Calculated properties

formula & symmetry & system & method & isotropic part of the surface stress tensor (positive for tension) [N/m] \\
\hline
BaSrSnSe$_4$ & Ama2, #40 & (110) surface plane, terminated by Se over Se and Se & r²SCAN+rVV10 & 0.5 \\